- reactant complex of the gas-phase ligand exchange Al(CH3CH(CH3)O)(CH3)2 + SiH3N(CH3)2 → Al(N(CH3)2)(CH3)2 + SiH3OCH(CH3)2, singlet: r²SCAN-D4//ωB97X-D3(BJ) (remark: not checked against measurements) relative enthalpy ΔH at 298 K (isolated reactants taken as zero) -108.0 kJ/mol
- AlHCl2···AlH2Cl product complex formed by gas-phase ligand exchange between AlCl3 and AlH3, spin singlet: r²SCAN-D4//ωB97X-D3(BJ) (remark: not checked against measurements) relative enthalpy ΔH at 298 K (isolated reactants taken as zero) -147.0 kJ/mol
- reactant complex (RC) for the ligand-exchange reaction ZrF$_{4}$ + Zn(C$_{2}$H$_{5}$)$_{2}$ → Zr(C$_{2}$H$_{5}$)F$_{3}$ + Zn(C$_{2}$H$_{5}$)F in the gas phase, singlet: PW6B95-D3(BJ)//ωB97X-D3(BJ) (remark: not checked against measurements) relative enthalpy ΔH at 298 K (isolated reactants taken as zero) -22.3 kJ/mol
- reactant-side complex on the gas-phase abstraction pathway from Ga(CH$_{3}$)$_{3}$ + Cl to Ga(CH$_{2}$)(CH$_{3}$)$_{2}$ + HCl, doublet: PW6B95-D3(BJ)//ωB97X-D3(BJ) (remark: not checked against measurements) relative enthalpy ΔH at 298 K (isolated reactants taken as zero) -170.2 kJ/mol
- reactant complex of the gas-phase reaction Ru(chd)(CO)2 + C6H5OH → RuH(OC6H5)(chd)(CO)2, singlet; second reactant: a molecular model of a phenolic hydroxyl; surface modeled: an oxidised carbon mask, or a resist; chd: 1,3-cyclohexadiene: PW6B95-D3(BJ)//ωB97X-D3(BJ) (remark: not checked against measurements) relative enthalpy ΔH at 298 K (isolated reactants taken as zero) -66.0 kJ/mol
- product complex of the gas-phase reaction Si(CH3)3(NHSi(CH3)3) + Si(OH)2(OSiH3)2 → Si(CH3)3(OSi(OH)(OSiH3)2) + Si(CH3)3(NH2), singlet; second reactant: a molecular model of a geminal silanol; surface modeled: silica: PBE0-D3(BJ)//ωB97X-D3(BJ) (remark: not checked against measurements) relative enthalpy ΔH at 298 K (isolated reactants taken as zero) -104.4 kJ/mol
- the reactant complex of the gas-phase protolysis ScBr3 + HCl → ScBr2Cl + HBr, singlet: r²SCAN-D4//ωB97X-D3(BJ) (remark: not checked against measurements) relative enthalpy ΔH at 298 K (isolated reactants taken as zero) -60.3 kJ/mol
- reactant complex of the gas-phase oxygen transfer MoCp2 + N2O → MoOCp2 + N2, triplet: PBE0-D3(BJ)//ωB97X-D3(BJ) (remark: not checked against measurements) relative enthalpy ΔH at 298 K (isolated reactants taken as zero) -11.2 kJ/mol
- intermediate in the gas-phase exchange of ligands between TiI4 and AlH3 to give TiHI3 and AlH2I, spin multiplicity 1, containing both the breaking and the forming bonds: ωB97M-V//ωB97X-D3(BJ) (remark: not checked against measurements) relative enthalpy ΔH at 298 K (isolated reactants taken as zero) -97.7 kJ/mol
- the reactant complex of the gas-phase protolysis RhCl(PF3)2 + HCOOH → Rh(HCOO)(PF3)2 + HCl, singlet: PBE0-D3(BJ)//ωB97X-D3(BJ) (remark: not checked against measurements) relative enthalpy ΔH at 298 K (isolated reactants taken as zero) -125.3 kJ/mol
- an intermediate of the gas-phase ligand exchange ZrCl4 + Al(C2H5)3 → Zr(C2H5)Cl3 + Al(C2H5)2Cl, singlet, with both the old and the new bonds: PBE0-D3(BJ)//ωB97X-D3(BJ) (remark: not checked against measurements) relative enthalpy ΔH at 298 K (isolated reactants taken as zero) -90.0 kJ/mol
- the reactant complex of the gas-phase silylation AlCl3 + Si2H6 → Al(SiH3)Cl2 + SiH3Cl, singlet: PW6B95-D3(BJ)//ωB97X-D3(BJ) (remark: not checked against measurements) relative enthalpy ΔH at 298 K (isolated reactants taken as zero) -37.1 kJ/mol
- reactant complex of the gas-phase insertion Al(CH3CH(CH3)O)(CH3)2 + SiCl2 → Al(CH3CH(CH3)O)(SiCl2CH3)(CH3), singlet: ωB97M-V//ωB97X-D3(BJ) (remark: not checked against measurements) relative enthalpy ΔH at 298 K (isolated reactants taken as zero) -62.8 kJ/mol
- prereaction complex for gas-phase formation of RhH(CH$_{2}$CHCH$_{2}$)I(CO) from Rh(CH$_{2}$CHCH$_{2}$)(CO) and HI by oxidative addition (OA), singlet: PBE0-D3(BJ)//ωB97X-D3(BJ) (remark: not checked against measurements) relative enthalpy ΔH at 298 K (isolated reactants taken as zero) -86.7 kJ/mol
- product-side complex along the gas-phase abstraction path from TiBr$_{4}$ + SiH$_{3}$ to TiBr$_{3}$ + SiH$_{3}$Br, doublet: ωB97M-V//ωB97X-D3(BJ) (remark: not checked against measurements) relative enthalpy ΔH at 298 K (isolated reactants taken as zero) -163.2 kJ/mol
- reactant complex of the gas-phase abstraction Ta((CH3)3CN)(N(CH3)2)3 + H → Ta(CH3C(CH2)(CH3)N)(N(CH3)2)3 + H2, doublet: PBE0-D3(BJ)//ωB97X-D3(BJ) (remark: not checked against measurements) relative enthalpy ΔH at 298 K (isolated reactants taken as zero) -30.3 kJ/mol